Computed values

Formula  Space group  System  Method  Remark  Result
α-cristobalite SiO2(101) with 4.9 single Si-OH groups per nm²  -  reaction O-HfBr3* + H → O-HfBr2* + HBr (ligand's removal by a hydrogen atom; following O-H* + HfBr4 → O-HfBr3* + HBr; the grafted Hf is bonded to one O and one OH of the surface), 1.63 nm² supercell  rev-vdW-DF2//r2SCAN+rVV10  not checked against measurements; a lower path may exist  energy barrier measured from the adsorbed state 0.44 eV; saddle-point energy relative to the separated reactants 0.34 eV; Eb,rev referenced to the adsorbed products 0.13 eV; energetic span δE, max(Ej − Ei) with state j after state i, desorption included 0.65 eV
a Si dangling bond (backed by two Si and one O) near the interface of SiO2 on Si0.75Ge0.25(001) strained to Si  -  0.7 Å into the Si0.75Ge0.25 from interface 2, total charge 0, reaction: Si• + HF → Si-F + H  HISS + transition-state theory with a kT/h prefactor  one path at one site in one model; the released atom ends up bonded, not free; not checked against measurements  log10 of the ZPE-corrected forward rate constant in s⁻¹ at 125 °C 2.0; log10 of the ZPE-corrected forward rate constant in s⁻¹ at 400 °C 6.7; log10 of the ZPE-corrected reverse rate constant in s⁻¹ at 125 °C -8.7; log10 of the ZPE-corrected reverse rate constant in s⁻¹ at 400 °C 0.4
lone silver (Ag) atom on free-standing pristine graphene, lattice stretched 4% in both in-plane directions  -  -  rev-vdW-DF2 on r2SCAN+rVV10 geometries  not checked against measurements  trans-sheet penetration energy barrier measured from the as-landed position 9.70 eV
bare W(110)  -  reaction ethanedithiol → S* + C2H4* + S* + H* + H* (in which further bonds part too; ethanedithiol = 1,2-ethanedithiol), 1.13 nm² cell  optB88-vdW//r2SCAN+rVV10  r2SCAN+rVV10 missed its lab check on barriers; other bonds change too; the saddle covers only part of the step; the saddle may be that of another motion  reaction barrier from the adsorbed state 0.31 eV; ETS − E(separated reactants) -2.23 eV
Tl4Ba  C2/m  r2SCAN-relaxed structure, b < c < a  LAK  -  ρ·λ (constant-MFP model, with ρ taken as 3/Tr σ) 27.6 ×10⁻¹⁶ Ω m²
Si(110) with a monolayer of H (one on each outermost Si atom)  -  etch step (*Si)(*SiH)2SiCl + H2O(g) → (*Si)(*SiH)SiCl(OH) + *SiH2 (H2O breaking the Si-Si chain bond), cell area 1.25 nm²  r2SCAN+rVV10  -  final-state length of the newly formed Si–O bond 1.67 Å; final-state length of the newly formed Si–H bond 1.52 Å
a-InGaZnO4 model prepared by cooling at 3 K/ps  -  O atom (bonded to 2 In and 1 Zn; 3.79 Å from the defect) at an O vacancy holding one H (charge -1; as H on metal; the missing O was bonded to 2 Ga and 2 Zn; nearest metals Zn at 1.3 Å, Zn at 1.6 Å, Ga at 2.3 Å, In at 2.8 Å and Ga at 3.2 Å)  r²SCAN  such values missed their lab check; a learned potential made the glass; it may ionize in a larger cell; metals trap two of the electrons, and in HSE06 such forms are almost never as stable as charge +1  C_Q(¹⁷O) 4.74 MHz; electric field gradient asymmetry parameter 0.84
bromellite (BeO)  -  sulfur-on-oxygen substitution (SO)  HSE  -  shortest S–O separation, defect charge +4 1.66 Å; S off-site displacement, q = +4 0.74 Å; shortest S–O separation, defect charge +2 1.73 Å; S off-site displacement, q = +2 0.32 Å; shortest S–Be separation, defect charge +1 1.95 Å; S off-site displacement, q = +1 0.02 Å
gas-phase dissociation FeCp(SiH3)(CO)2 → Fe(SiH3)(CO)2 + Cp  -  -  ωB97M-V//ωB97X-D3(BJ)  not checked against measurements; the double hybrid and the other functionals disagree; a ground state's spin is unsure  bond cleavage energy at 0 K 4.18 eV
Ti-doped InGaZnO4 (R3m, 11.1% of Ga sites substituted, 1.4×10²¹ cm⁻³)  -  host crystal with unmixed Ga and Zn layers at its undoped r2SCAN lattice constants, regularly spaced neutral dopants, without spin-orbit effects  TASK on r2SCAN geometries  not checked against measurements; dopant states pin the Fermi level, so the carrier count is an estimate  shift of the valence band maximum on doping, referenced to the host atomic cores -0.072 eV; band-unfolding weight of the VBM state 97 %; atom-projected weight of Ti at the valence band edge EV 0.4 %; doping-induced conduction band edge shift (aligned at the host cores) 0.045 eV; retained spectral weight at the conduction band minimum (CBM) 97 %; CBM weight on Ti 0.7 %
I–H bond scission in adsorbed HI on Mo(110) with an I precoverage of 6.2 × 10^14 cm⁻²  -  supercell area of 1.12 nm²  RPBE//rev-vdW-DF2  -  transition-state energy relative to the separately adsorbed products 2.16 eV
HF adsorbate on PtSi(011) with Si termination, indexed with axes b < a < c  -  -  r2SCAN+rVV10//rev-vdW-DF2  the same calculation in rev-vdW-DF2 missed its lab check  adsorption energy (negative values indicate binding) -0.26 eV